DFT results

LAK with a full core hole on r2SCAN geometries gives an O atom (neighbours In at 2.06 Å (which has 5 O), In at 2.09 Å (6 O), In at 2.15 Å (6 O)) in amorphous indium zinc oxide with an atomic In:Zn ratio of 2:1 (melt-quench model no. 7, without defects, 1 eV smearing, energy calibration from the experimental ZnO peak position) (remark: not checked against measurements; a learned potential made the glass) a peak absorption cross section at the oxygen K edge (1st peak out of 3) of 0.98 Mb, an O K-edge absorption cross section at the 2nd of 3 peaks of 0.47 Mb and an O K-edge NEXAFS cross section at the 3rd of 3 maxima of 0.38 Mb.
r2SCAN ΔSCF predicts that Zr on Y's site next to a vacancy of O in cubic Y2O3 (Ia-3) (charge -1, on the Y site with 6 O at 2.25 to 2.33 Å, atom: Zr with 5 O at 2.09 to 2.39 Å, part of the defect) (remark: such values missed their lab check, which had only other elements; the ground state's spin is unsure) has a Zr 3d BE shift due to initial-state effects, relative to the Zr-on-Y defect at q = +1 of -1.52 eV.